reaction Co(CH2CHCH2)(CO)3(g) + 2 SiH3N(CH3)2(g) → CoSi2(s) + CH3CHCH2(g) + 2 HN(CH3)2(g) + 3 CO(g) + 3/2 H2(g) by optB88-vdW//rev-vdW-DF2 (remark: this method missed its lab check, putting depositions too far uphill) -> electronic reaction energy 1.10 eV, reaction free energy with each gas at 1 bar (200 °C) -1.74 eV, reaction free energy with each gas at 1 bar (300 °C) -2.32 eV, reaction free energy with each gas at 1 bar (400 °C) -2.89 eV
hydroxylated α-Al2O3(0001) surface with 15.3 bridging OH groups per nm², surface O atom (bonded to Al, and to W of the adsorbate; 0.5 Å above the adsorbate-free surface's top heavy atom) beside the adsorbed product of the step O-H* + WF6 → O-WF5* + HF, areal coverage of 0.73 per square nanometer by PBEsol ΔSCF on r²SCAN+rVV10 geometries (remark: its lab check passed, but had no case like this; the product may have lower forms) -> core-level O 1s binding energy (from the vacuum level of the adsorbate-free surface, calibrated to one measured line) 535.76 eV, core-level O 1s binding-energy shift (relative to the substrate's own line) 1.41 eV
B1 MgO with 2 substitutional Be on the Mg sublattice per 16-formula-unit supercell, one quasi-random cell, (001) film at 0% biaxial strain, space group Cm, pseudocubic axes a ≤ b by DFT-PBEsol (remark: the same calculation in r2SCAN+rVV10 missed its lab check; r2SCAN+rVV10 missed a lab check of how strain shifts anatase's soft mode) -> soft-mode frequency along a 440 cm-1, soft-mode frequency along b 388 cm-1, soft-mode frequency along c 440 cm-1, soft-mode share of the ionic permittivity along a 0.13, soft-mode share of the ionic permittivity along b 0.34, soft-mode share of the ionic permittivity along c 0.13
hexagonal La2O3 (P-3m1), vacancy of O next to a vacancy of O, charge -2, spin 1, on the O site with 6 La at a mean 2.73 Å and the O site with 4 La at a mean 2.39 Å, about Cs symmetry, nucleus: La with 7 O at 2.32 to 2.74 Å, 6.64 Å from the atom with the most spin, mean of 2 alike by r²SCAN on HSE06 geometries (remark: hardly checked against measurements for such a metal; the orbital term is left out, and may be large; the isotropic part lacks core polarization) -> isotropic ¹³⁹La hyperfine coupling a 9.10 MHz, axial ¹³⁹La hyperfine coupling b (A∥ = a + 2b) -0.17 MHz
H-terminated Si(001)-(2×1), band of the Si-H stretch of SiH2 bonded to two Si (4 modes per cell) at the reacting site before the step H* + H* → H2(g) (with both atoms from the first of two neighbouring top atoms that aren't dimerised (SiH-H and SiH-H); each site atom also has an outer H), supercell cross-section 2.4 nm² by r²SCAN+rVV10 (remark: not checked against measurements; this method's intensities are noisy on Si and Ge, and weak ones by twofold or more) -> infrared intensity (per cell, field normal to the surface) 29 km/mol
solid In(CH2SiMe3)3 (CH2SiMe3 has SMILES C[Si](C)(C)[CH2-]), molecular crystal, space group P-1, Z = 2 in the primitive cell by r²SCAN-D4//rev-vdW-DF2 (remark: the same calculation in rev-vdW-DF2 missed its lab check on differences between like compounds; melting and decomposition are ignored; this method overstates metal-organics' vapor pressures, on average over tenfold) -> log10 of the vapor pressure in Pa (25 °C) 0.1, log10 of the vapor pressure in Pa (50 °C) 1.6, log10 of the vapor pressure in Pa (100 °C) 3.8, log10 of the vapor pressure in Pa (150 °C) 5.5, sublimation temperature at a vapor pressure of 1 Torr 334 K
bare molybdenum(110), reaction Mo(C6H6)2 → C12H11Mo* + H* (by C-H scission) at a full inhibitor layer of bis(dimethylamino)dimethylsilane (bound by SiMe2(NMe2)2 → SiC6H17N2* + ½ H2; 2.0 per nm²), less one molecule per cell,, simulation cell cross-section 1.54 nm² by optB88-vdW//r²SCAN+rVV10 (remark: not checked against measurements; a structure isn't fully relaxed; an unconfirmed saddle; its electronic state is in doubt; the inhibitors move aside, over an unknown barrier) -> transition-state energy (relative to the separated reactants) -2.68 eV, shift of the transition-state energy by the inhibitor (inhibited less uninhibited surface, each at its best site) -0.06 eV
low-density a-InGaZnO4 (ρ = 5.53 g/cm³), O atom (bonded to 2 Ga and 1 Zn; 2.86 Å from the defect) at an O vacancy holding one H (charge +1; as H on metal; the missing O was bonded to 1 Ga and 2 Zn; nearest metals Ga at 1.7 Å, Zn at 1.8 Å, Zn at 2.4 Å, Zn at 3.3 Å and Zn at 3.4 Å) by HSE06 on r²SCAN geometries (remark: such values missed their lab check; a learned potential made the glass) -> quadrupole coupling C_Q of ¹⁷O 5.72 MHz
gaseous Nb(NtBu)Cl⁻, quartet, anion of: (tert-butylimido)chloroniobium by ωB97X-D3(BJ) (remark: a ground state's spin is unsure) -> zero-point energy 3.443 eV
amorphous In-Ga-Zn oxide (In:Ga:Zn = 2:1:1), O atom (bonded to 1 In, 1 Ga and 1 Zn; 2.91 Å from the defect) at an O vacancy holding one H (charge -1; as H on metal; the missing O was bonded to 1 Ga and 2 Zn; nearest metals Zn at 1.6 Å, Ga at 1.6 Å, Zn at 2.2 Å, Zn at 2.6 Å and In at 3.3 Å) by LAK on r²SCAN geometries (remark: such values missed their lab check; a learned potential made the glass; the structure isn't a minimum in HSE06; it may ionize in a larger cell; metals trap two of the electrons, and in HSE06 such forms are almost never as stable as charge +1) -> quadrupole coupling C_Q of ¹⁷O 4.08 MHz
anatase TiO2 co-doped with 1 Y on Ti and 1 Cl on O sites per 16 formula units, lowest arrangement found, stress-free, space group Pm, the ideal anatase cell's axes a ≤ b, single domain at 0 K and fixed strain by DFT (LDA) (remark: the same calculation in r2SCAN+rVV10 missed its lab check; the cell is polar, so this may be a frozen ferroelectric's response; its symmetry isn't settled; one mode may be slightly unstable) -> permittivity between fields of ±1 MV/cm (along b) 65.8, polarization induced by 1 MV/cm (along b) 5.73 μC/cm², energy density stored at 1 MV/cm (along b) 2.44 J/cm³
Hf3As2 (No. 62), r2SCAN-optimized geometry with lattice parameters b < c < a by PBEsol + Boltzmann transport with a constant relaxation time (remark: the same calculation in r2SCAN missed its lab check on Hall coefficients for a constant mean free path) -> ordinary weak-field Hall coefficient at 295 K (negative if electron-like) (field along a) -7.51 ×10⁻¹⁰ m³/C, ordinary weak-field Hall coefficient at 295 K (negative if electron-like) (field along b) -27.4 ×10⁻¹⁰ m³/C, ordinary weak-field Hall coefficient at 295 K (negative if electron-like) (field along c) 2.25 ×10⁻¹⁰ m³/C, ordinary weak-field Hall coefficient at 295 K (negative if electron-like) (averaged over directions) -10.9 ×10⁻¹⁰ m³/C